First-principles data

NaLi2AcAs2 [P-3m1]
functional: r2SCAN shifted to the HSE06 gap
computed absorption threshold measured from the band-gap energy: 0.47 eV
absorption threshold for vertical transitions at α = 10 μm⁻¹: 2.02 eV
direct contribution to the absorption coefficient at 589 nm: 13 per μm
maximum theoretical PV efficiency for a 0.5-micrometer-thick absorber (direct absorption only): 18.5 %

Mg2UMoO6 [R3]
functional: r2SCAN+U
volume magnetization μ0M: 0.39 T

Ba2Mg2Zn15 [R-3m, no. 166]
functional: DFT-r2SCAN
mean atoms-in-molecules (AIM) basin volume for Ba: 25.5 Å³
mean atoms-in-molecules (AIM) basin volume for Mg: 6.6 Å³
mean atoms-in-molecules (AIM) basin volume for Zn: 18.7 Å³

CaAgGa2Al [I-4m2]
functional: DFT-r2SCAN
imaginary dielectric function ε2 (interband only) at 0.5 eV: 20
imaginary dielectric function ε2 (interband only) at 0.75 eV: 24
imaginary dielectric function ε2 (interband only) at 1 eV: 20
imaginary dielectric function ε2 (interband only) at 1.25 eV: 13
imaginary dielectric function ε2 (interband only) at 1.5 eV: 12
imaginary dielectric function ε2 (interband only) at 2 eV: 20

Ba6RhAu2 [P2_1/c, no. 14]
functional: DFT-r2SCAN
density of states at the Fermi level: 0.66 per eV per atom

Ru2TiAl [P4/mmm, no. 123]
functional: DFT-r2SCAN
density of states at the Fermi level: 0.58 per eV per atom

Cs3KCu2As2 [Pm, no. 6]
functional: r2SCAN + SOC
spin-orbit-induced spin splitting in the valence band: 5 meV
linear spin-splitting coefficient for holes: 0.08 eV Å
spin splitting ΔCB: 0.00 meV

Ca3Si8P14 [P2_1/c, no. 14]
functional: DFT-HSE06
computed bandgap energy: 1.52 eV

CaTi2O5 [Cmcm, no. 63]
functional: DFT-r2SCAN
electron DOS mass mde: 3.5 m0
effective DOS Nc (T = 300 K): 1.7e+20 cm⁻³
energy difference between the first and second conduction bands: 0.09 eV
hole effective mass mp*: 2.0 m0
hole DOS mass mdh: 6.1 m0
effective density of states in the valence band at room temperature: 3.8e+20 cm⁻³

WMo3Te2Se6 [P-6m2, no. 187]
functional: DFT-HSE06
computed minimum vertical gap between the valence and conduction bands: 0.89 eV
computed electronic band gap Eg with SOC included: 0.58 eV
computed smallest direct gap including spin–orbit coupling (SOC): 0.58 eV

BaSr5Ga4 [C2/m]
functional: DFT-r2SCAN
electric field gradient (EFG) Vzz at barium nuclei: 12.1 ×10²¹ V/m²
η of the EFG at Ba: 0.92
Ba NQCC (absolute value): 69.0 MHz
highest nuclear quadrupole resonance frequency of barium: 39.1 MHz

Y3Mg3Pd2Zn [P-62m, no. 189]
functional: DFT-r2SCAN
yttrium 4d density of states at the Fermi energy per eV per yttrium atom: 1.21
palladium 4d density of states at the Fermi energy per eV per palladium atom: 0.14
zinc 3d density of states at the Fermi energy per eV per zinc atom: 0.009

Sc4In2CN [P-3m1, no. 164]
functional: DFT-r2SCAN
remark: metallic, and in good metals electrons carry most of the heat
electronic thermal conductivity from the Wiedemann–Franz law at room temperature: 27 W/m-K
Pugh's ratio B/G: 1.45
vl: 6.12 km/s
transverse sound velocity: 3.67 km/s
average sound velocity: 4.06 km/s
θ_Debye: 463 K
κL,min: 1.1 W/m-K

La5Sn3O [I4/mcm, no. 140]
functional: DFT-r2SCAN
lanthanum 5d density of states at the Fermi energy per eV per lanthanum atom: 0.67
lanthanum 4f density of states at the Fermi energy per eV per lanthanum atom: 0.057
tin 5s density of states at the Fermi energy per eV per tin atom: 0.005
tin 5p density of states at the Fermi energy per eV per tin atom: 0.096
oxygen 2p density of states at the Fermi energy per eV per oxygen atom: 0.040

Sr2Rh3Ir2B4 [Fmmm]
functional: DFT-r2SCAN
mean atoms-in-molecules (AIM) basin volume for Sr: 16.4 Å³
mean atoms-in-molecules (AIM) basin volume for Rh: 17.3 Å³
mean atoms-in-molecules (AIM) basin volume for Ir: 19.0 Å³
mean atoms-in-molecules (AIM) basin volume for B: 8.8 Å³

La2YPd2AgIn3 [Amm2, no. 38]
functional: DFT-r2SCAN
La 5d PDOS per atom integrated over occupied states: 2.1
occupied La 5d band center relative to the Fermi level: -2.14 eV
La 4f PDOS per atom integrated over occupied states: 0.2
occupied La 4f band center relative to the Fermi level: -1.62 eV
Y 4d PDOS per atom integrated over occupied states: 1.9
occupied Y 4d band center relative to the Fermi level: -2.07 eV